crystal  system  functional  remark  298 K reaction enthalpy [eV]
reaction Ni(tmeda)Cl2(g) + HCOOH(g) → Ni(s) + tmeda(g) + CO2(g) + 2 HCl(g)  tmeda: tetramethylethylenediamine  ωB97M(2) with measured sublimation enthalpies  the same calculation in ωB97M-V missed its lab check  1.30